| crystal | space group | method | result |
|---|---|---|---|
| Mg3CuAl3Ge2 | P-62m | PET-OMat-S (machine-learned potential) | softest optical mode frequency at q = 0 (negative if unstable) 108.1 cm-1 |
| CsScGeBr6 | P312 | PBEsol | softest optical mode frequency at q = 0 (negative if unstable) 20.92 cm-1; average ε∞ 3.682; mean long-wavelength refractive index 1.919 |
| RuNi2Cu | P4/mmm | LDA | softest optical mode frequency at q = 0 (negative if unstable) 143.0 cm-1 |
| Ruddlesden-Popper Rb3Cd2Cl7 | - | SevenNet-l3i5 (machine-learned potential) | softest optical mode frequency at q = 0 (negative if unstable) 23.93 cm-1 |
| Ba2CaFeO6 | Fm-3m | PBEsol | softest optical mode frequency at q = 0 (negative if unstable) 106.3 cm-1 |
| MgNi6In5 | C2/m | PBEsol | softest optical mode frequency at q = 0 (negative if unstable) 45.08 cm-1 |
| BaYNO | Pca21 | PBEsol | softest optical mode frequency at q = 0 (negative if unstable) 41.02 cm-1 |
| ScIn2N3 | P-3m1 | MACE-MPA-0 (machine-learned potential) | softest optical mode frequency at q = 0 (negative if unstable) 91.64 cm-1 |